Calculated properties

La3YO6 (Cm), -1% biaxial strain in the (001) plane by GGA-PBEsol → energy relative to the unstrained cell 2.540 meV/atom, mean in-plane stress, positive in tension -2.484 GPa
Zr2MoRh3 (R-3m), -1.5% biaxial strain parallel to (0001) by PET-OMat-S (machine-learned potential) → energy relative to the unstrained cell 7.605 meV/atom, mean in-plane stress, positive in tension -4.857 GPa
Li4SrSe2I2 (P4/mmm), [001]–[100] shear strain: +1.5% by PET-OMat-S (machine-learned potential) → energy relative to the unstrained cell 0.155 meV/atom, shear stress 0.117 GPa
TiTa (Cmmm), under uniaxial strain of +2.4% in the [100] direction by CHGNet 0.3.0 (machine-learned potential) → energy relative to the unstrained cell 1.022 meV/atom, uniaxial stress, positive in tension 0.825 GPa
GeSi2 (P-3m1), +3.6% biaxial strain in the (0001) plane by MACE-MPA-0 (machine-learned potential) → energy relative to the unstrained cell 28.06 meV/atom, mean in-plane stress, positive in tension 5.457 GPa
Zn3STe2 (Cm), +1.5% biaxial strain parallel to (010) by PET-OMat-S (machine-learned potential) → energy relative to the unstrained cell 3.472 meV/atom, mean in-plane stress, positive in tension 1.380 GPa
InAl2BP4 (P3m1), -0.75% uniaxial strain along [0001] by GFN1-xTB (tight binding) → energy relative to the unstrained cell 0.554 meV/atom, uniaxial stress, positive in tension -1.153 GPa
GeSi3 (P-4m2), +3% biaxial strain in the (100) plane by r²SCAN → energy relative to the unstrained cell 23.58 meV/atom, mean in-plane stress, positive in tension 5.851 GPa